At the DFT (LDA) level, a two-dimensional crystal of TaSnSe4 (space group P2/m) (1 layer) shows an average DOS within approximately ±0.2 eV of the Fermi level of 0.439 states/eV per atom.

According to rVV10, a sheet of 1T-CrTe2 (space group P-3m1) (4 layers) has an average DOS within approximately ±0.2 eV of the Fermi level of 0.576 states/eV per atom, a spin polarization ratio near the Fermi energy of 47.01 % and a max. atomic spin moment ms of 2.694 Bohr magnetons.

According to MS2, a sheet of VSn2S2Se4 (space group C2/m) (1 layer) has an average DOS within approximately ±0.2 eV of the Fermi level of 0.193 states/eV per atom, a spin polarization ratio near the Fermi energy of 71.29 % and a max. atomic spin moment ms of 1.193 Bohr magnetons.

According to DFT-PBE, the (10-11) facet of hexagonal close-packed Y (5.4 Å film) has an average DOS within approximately ±0.2 eV of the Fermi level of 2.314 states/eV per atom.

According to DFT-PBE, the (10-10) facet of delta-AuSn (space group P63/mmc) (3.8 Å film) has an average DOS within approximately ±0.2 eV of the Fermi level of 0.665 states/eV per atom.

At the RPBE level, the (001) facet of NiFe (space group Cccm) (8.7 Å film) shows an average DOS within approximately ±0.2 eV of the Fermi level of 0.966 states/eV per atom, a spin polarization ratio near the Fermi energy of -71.64 % and a max. atomic spin moment ms of 3.078 Bohr magnetons.

At the DFT (LDA) level, the (001) facet of orthorhombic NiSi (space group Pnma) (8.4 Å film) shows an average DOS within approximately ±0.2 eV of the Fermi level of 0.476 states/eV per atom.

At the DFT (LDA) level, the (100) surface of Co2NiSi6 (space group I4/mmm) (7.5 Å film) (remark: doubtful: the cell's symmetry or starting geometry may have kept it from a lower structure) shows an average DOS within approximately ±0.2 eV of the Fermi level of 0.537 states/eV per atom.

At the DFT-PBEsol level, the (100) facet of C11b NbSi2 (6.6 Å film) shows an average DOS within approximately ±0.2 eV of the Fermi level of 0.488 states/eV per atom.

At the DFT-PBEsol level, the (10-10) facet of NiPt (space group R-3m) (3.9 Å film) shows an average DOS within approximately ±0.2 eV of the Fermi level of 1.821 states/eV per atom, a spin polarization ratio near the Fermi energy of -47.13 % and a max. atomic spin moment ms of 0.862 Bohr magnetons.

At the DFT-PBE level, TiCo2Hg (space group Fm-3m) (remark: doubtful) shows an average DOS within approximately ±0.2 eV of the Fermi level of 0.405 states/eV per atom.

According to DFT (LDA), fcc Ac has an average DOS within approximately ±0.2 eV of the Fermi level of 1.979 states/eV per atom.